Computed values

At the HSE06 level, the complex formed by a substitutional yttrium impurity at the hafnium site and a substitutional carbon impurity at the oxygen site in baddeleyite-type HfO2 (charge +2, spin 1/2, on the O site with 3 Hf at a mean 2.08 Å, about C1 symmetry, nucleus: Hf with 6 O at 2.03 to 2.28 Å and 1 C at 2.52 Å, 2.52 Å from the atom with the most spin) (remark: the isotropic part lacks core polarization) shows a ¹⁷⁷Hf A-tensor eigenvalue of smallest magnitude of 55.6 MHz, a ¹⁷⁷Hf principal hyperfine coupling constant (middle by magnitude) of 55.6 MHz and a largest-magnitude principal value of the ¹⁷⁷Hf hyperfine tensor of 75.3 MHz.